Calculated properties

zirconium nitride (ZrN) [Fm-3m] (at the lattice parameters of NbN) was studied in DFT (PBE) (remark: doubtful), where its mean Fermi velocity equals 11.16 10⁵ m/s.
CsCl-type IrAl was studied in DFT (PBE), where its mean Fermi velocity equals 4.362 10⁵ m/s, its Drude plasma energy (mean over directions) equals 4.368 eV and its resistivity times mean free path, ρλ (mean over directions) equals 22.94 10⁻¹⁶ Ω m².
Within DFT (LDA), WMn2Sn [Fm-3m] is found to have a mean Fermi velocity of 2.769 10⁵ m/s.
Within DFT (PBE), Sb [Im-3m] (remark: doubtful) is found to have a mean Fermi velocity of 13.98 10⁵ m/s and an energy relative to the Pm-3m structure of 170.9 meV/atom.
Within AM05, L11 NiCu is found to have a mean Fermi velocity of 3.340 10⁵ m/s and a largest spin moment on one atom of 0.187 μB.
CoRuAl [F-43m] was studied in LAK (remark: doubtful), where its mean Fermi velocity equals 4.482 10⁵ m/s.
L12 PdCu3 [Pm-3m] (-1% biaxial strain in the (001) plane) was studied in DFT (PBEsol) (remark: doubtful), where its mean Fermi velocity equals 6.972 10⁵ m/s.
NbInS2 [P-6m2] was studied in DFT (LDA) (remark: doubtful), where its mean Fermi velocity equals 4.465 10⁵ m/s.
Mg2PtZn [P4/mmm] was studied in DFT (PBEsol) (remark: doubtful), where its mean Fermi velocity equals 9.282 10⁵ m/s.
Within PBE+D3(BJ), CrB-type CaSi [Cmcm] (remark: doubtful) is found to have a mean Fermi velocity of 3.724 10⁵ m/s.
Within RPBE, CuHf [Pm-3m] is found to have a mean Fermi velocity of 2.441 10⁵ m/s and a largest spin moment on one atom of 0.000 μB.
YC2 [P6/mmm] (on the lattice of YB2) was studied in DFT (PBE) (remark: doubtful), where its mean Fermi velocity equals 6.578 10⁵ m/s.
Within rSCAN, AuBSe2 [P3m1] (biaxial ε_∥ = -3%, (0001) plane) (remark: doubtful) is found to have a mean Fermi velocity of 9.529 10⁵ m/s.
germanium (Ge) [P6_3/mmc] was studied in DFT (r2SCAN) (remark: doubtful), where its mean Fermi velocity equals 13.06 10⁵ m/s.
MoZrN2 [P-6m2] (on the lattice of HfZrN2) was studied in DFT (PBE) (remark: doubtful), where its mean Fermi velocity equals 3.135 10⁵ m/s.
NiCoO2 [R-3m] was studied in DFT (r2SCAN), where its mean Fermi velocity equals 3.956 10⁵ m/s.
Cu3Sn [P-6m2] was studied in DFT (r2SCAN) (remark: doubtful), where its mean Fermi velocity equals 8.321 10⁵ m/s.
Within DFT (PBEsol), bismuth (Bi) [C2/m] (remark: doubtful) is found to have a mean Fermi velocity of 11.69 10⁵ m/s and an energy relative to the Cmce structure of -11.29 meV/atom.
ordered Rb0.5Li0.5Au [P4/mmm] (pressure: 8 GPa) was studied in DFT (PBEsol) (remark: doubtful), where its mean Fermi velocity equals 5.410 10⁵ m/s.
B2 LuAu [Pm-3m] (biaxial ε_∥ = +3%, (001) plane) was studied in DFT (LDA), where its mean Fermi velocity equals 6.800 10⁵ m/s.
Within optB88-vdW, cubic niobium nitride is found to have a mean Fermi velocity of 8.344 10⁵ m/s.
ordered Hg0.75Zn0.25 [Pm-3m] was studied in DFT (PBE) (remark: doubtful), where its mean Fermi velocity equals 12.43 10⁵ m/s.
Within PBEsol+SOC, MgAg [R-3m] (remark: doubtful) is found to have a mean Fermi velocity of 10.66 10⁵ m/s.
CdSiSb2 [P4/mmm] (at the lattice parameters of ZnSiSb2) was studied in DFT (r2SCAN) (remark: doubtful), where its mean Fermi velocity equals 10.27 10⁵ m/s.